Computed values

Crystal; Space group; Theory; Result
PtZnBi; F-43m; DFT (r2SCAN); "avg. Bader charge (Pt) -1.08 e; avg. Bader charge (Zn) 0.52 e; avg. Bader charge (Bi) 0.56 e"
rhombohedral AuSr3LiO6; R-3c; r2SCAN shifted to the HSE06 gap; "refractive index perpendicular to the c axis at 589 nm 2.16; n (E ∥ c, λ = 589 nm) 2.20"
monoclinic Al2Au8Cu3; C2/m; DFT (r2SCAN); "unscreened plasma energy of the conduction electrons 4.74 eV; lowest principal unscreened plasma frequency 4.36 eV; −ε1/ε2 at 633 nm 0.74; solar energy absorption of an opaque layer 30 %; luminous transmittance T_lum for a 10 nm thin film 29 %; hyperbolic spectral bandwidth Δ(ħω) 0.00 eV"
monoclinic NpSrRb2O4; P2/m; r2SCAN+U; μ0M 0.23 T